Calculated properties

According to HISS, interstitial O near the interface of SiO2 on 4H-SiC(11-20) (0.0 Å into the amorphous SiO2 from interface 1, bonded to 3 Si at charge +2, bonded to 2 Si at charge -2) (remark: one site in one model; shallow levels aren't counted; includes a wider rearrangement of the stack; the defect moves or rebonds away from this site; its depth differs with its charge) has a favoured charge state with the Fermi energy at the 4H-SiC VBM of 2 e and a stable charge q for a Fermi energy at the 4H-SiC conduction-band edge of -2 e.